Crystal  Space group  System  Functional  Remark  Result
In-Ga-Zn oxide (amorphous, 2:1:1 metal atomic ratio)  -  Ga atom (neighbours O at 1.87, 1.92, 1.96 and 2.07 Å; nearest metal Zn at 2.94 Å; 1.86 Å from the defect) with the most spin in its sphere at an O vacancy (charge +1; the missing O was bonded to 1 In, 2 Ga and 1 Zn; nearest metals Ga at 1.8 Å, Ga at 1.9 Å, In at 2.2 Å, Zn at 2.2 Å and In at 3.7 Å)  r2SCAN  a learned potential made the glass; this form is never the stable one in HSE06  l = 0 component of the spin population in the atom's PAW augmentation sphere 0.032 electrons; p spin population ρp inside the atom's PAW sphere 0.046 electrons; local d spin magnetization in the PAW sphere 0.011 electrons
amorphous indium-zinc oxide (5:1 In:Zn)  -  In atom (bonded to 6 O; 3.76 Å from the defect) at interstitial H (charge +1; as a hydroxyl; nearest metals In at 2.4 Å, Zn at 2.5 Å, In at 2.6 Å, Zn at 2.9 Å and In at 3.2 Å)  r2SCAN  such values missed their lab check, which had only other elements; a learned potential made the glass  ¹¹⁵In C_Q -213 MHz; asymmetry parameter of the nuclear quadrupole interaction 0.72
wurtzite ZnO with Na on 8.33% of the cation sites and In on 8.33% of the cation sites  -  stress-free, one quasi-random Zn40Na4In4O48 cell  r2SCAN+rVV10  -  average AIM (Bader) charge of Zn 1.28 e; average AIM (Bader) charge of Na 0.86 e; average AIM (Bader) charge of In 1.84 e; average AIM (Bader) charge of O -1.29 e
the gas-phase dissociation SiH2Me → SiHMe + H  -  -  r2SCAN-D4//ωB97X-D3(BJ)  not checked against measurements  bond dissociation energy at 0 K 3.13 eV
h-boron nitride  P63/mmc  O incorporated on the N sublattice (O_N), at the measured lattice, charge 0, spin 1/2, about Cs symmetry, nucleus: N with 3 B at 1.44 Å, 3.16 Å from the atom with the most spin  PBEsol on HSE06 geometries  -  ¹⁴N Fermi contact hyperfine constant 10.4 MHz; ¹⁴N anisotropic hyperfine constant b (A∥ = a + 2b) 1.26 MHz; CQ(¹⁴N) 0.09 MHz; spin-up minus spin-down electron count in the atom's Voronoi cell 0.038 electrons
organosilicate glass (SiCOH) with two methyl groups to three Si (modelled as Si27C18O45H54)  -  reaction Si-CH3 + H2O → Si-OH + CH4 of one molecule with one Si-CH3 bond, at one 1.84 Å bond picked for a low product, with the attacked Si bonded to 3 O and 1 C, and the leaving C to 3 H and 1 Si at angles of 107°, 112° and 113° to the bond  PBE0-D3(BJ) on r2SCAN+rVV10 geometries  not checked against measurements; the glass is a bond-switching model  relative energy ΔE of the reactant complex (free gas + empty glass = 0) -0.16 eV
surface reaction MoBr(ads) → Mo(ads) + Br(ads) on tetragonal MoSi2(112) (Si-terminated, O precoverage 12.1 nm⁻²)  -  1.24 nm² cell  RPBE//rev-vdW-DF2  the surface itself rearranges; the layer rearranges into a higher form than its reference, and a lower one may exist; the layer has a lower arrangement that the search missed; may include a further rebuilding of the surface  intrinsic activation energy of the surface step, from the adsorbed reactant 0.20 eV
process HOCH2CH2OH(g) + e⁻ → HOCH2CH2O⁺(g, rearranged) + H(g) + 2e⁻  -  parent molecule: ethylene glycol  B2GP-PLYP-D3(BJ)//ωB97X-D3(BJ)  this method's mean absolute error is over its lab check's limit  thermochemical threshold at 0 K 10.83 eV
borophosphosilicate glass with three B and two P to 14 Si (modelled as Si28B6P4O75)  -  reaction Si-O + NH3 → Si-NH2 + H-O of one molecule with one Si-O bond, at one 1.64 Å bond picked as typical, with the attacked Si bonded to 4 O, and the leaving O to 2 Si at an angle of 128° to the bond, with the molecule beside it, before it reacts  r2SCAN+rVV10  the glass is a bond-switching model; other bonds change too  atoms-in-molecules (AIM) charge on the Si undergoing attack 3.27 e; Bader charge q(O) of the leaving atom -1.63 e; Bader charge q of the N from the incoming molecule -1.34 e; Bader effective charge of the H atom that undergoes transfer 0.48 e
TiO2:Sc,P (rutile, 1 Sc_Ti + 1 P_Ti in 8 f.u.)  -  lowest arrangement found, stress-free, space group Cm, the ideal rutile cell's axes a ≤ b  PBEsol  the same calculation in PBEsol on the r2SCAN+rVV10 structure missed its lab check  clamped-ion permittivity ε∞,a 6.01; optical dielectric constant along the b axis 6.01; ε∞ (E ∥ c) 7.39
wurtzite GaN  P63mc  interstitial H, charge +1, no free-carrier scattering, 1e20 defects/cm³  r2SCAN + T-matrix and Boltzmann transport  this method missed its lab check on dopants that give free carriers; the defect's scattering is probably a little low; rough, as an atom is too loosely held to be harmonic  κ_lat perpendicular to c at 300 K 109 W/mK; phonon thermal conductivity parallel to the c-axis at T = 300 K 84.9 W/mK
Ta(NMe2)5 adsorbed on hydroxylated monoclinic ZrO2(-111), with 4.5 bridging OH per nm²  -  coverage 0.75 per nm², reacted: TaC10H31N5 (with H from the surface, on O)  rev-vdW-DF2//r2SCAN+rVV10  not checked against measurements; other products may be lower  energy change on reactive adsorption of the gas-phase molecule (negative if exothermic) -1.72 eV
AlN(0001), with NH2 on three in four of the top Al atoms and NH3 on the rest  -  HfCl4 adsorbed, 1.00 nm² cell  r2SCAN+rVV10  the polar slab has an unscreened field  μ_cell(after adsorption) − μ_cell(before adsorption), positive for the positive end outward -1.56 e Å; zero-point energy correction to the adsorption energy 0.11 eV; ΔS_ads (harmonic, 250 °C, 1 bar) -210 J/(mol K)
amorphous HfO2 with 6.7×10¹⁴ F atoms/cm²  -  reaction Hf* + 4 F* + 2 H(Me2amd)(g) → Hf vacancy + HfF2(Me2amd)2(g) + 2 HF(g) (Me2amd = N,N'-dimethylacetamidinate) at a top Hf atom (originally bonded to 5 F and 1 O), 1.19 nm² cell  r2SCAN+rVV10  this method missed its lab check on which materials etch; one patch of a glass that a learned potential made; the surface is metastable, as it has a lower form  overall reaction energy, normalised to the number of atoms removed 4.96 eV
the gas-phase reaction Ta(vinyl)Cl4 → TaHCl4 + C2H2  -  -  r2SCAN-D4//PBE0-D3(BJ)  not checked against measurements; the saddle lies below the separated products  HTS − H_reactants at 298 K, single step 176.9 kJ/mol
reaction Ti(N(CH3)2)2(NH2)* → Ti(N(CH3)2)2* + NH2* on N/Ti-terminated TiN(100)  -  -  r2SCAN+rVV10//rev-vdW-DF2  the same calculation in rev-vdW-DF2 missed its lab check  intrinsic activation energy of the surface step, from the adsorbed reactant 1.34 eV